According to rev-vdW-DF2, SiH3SiH2 adsorbate on the Si-terminated (011) surface of IrSi (axis setting b < a < c) precovered with 5.1 F atoms per nm² (in-plane cell area 1.57 nm²) (remark: a bond is so stretched that an adsorbate may be little more than its pieces) has a smallest bond length between Si of the adsorbate and Ir of the surface of 2.36 angstrom, a smallest bond length between H of the adsorbate and Ir of the surface of 1.64 angstrom, a maximum Si–H bond distance in the adsorbate of 1.75 angstrom and a Si–Si bond distance in the adsorbate of 2.34 angstrom.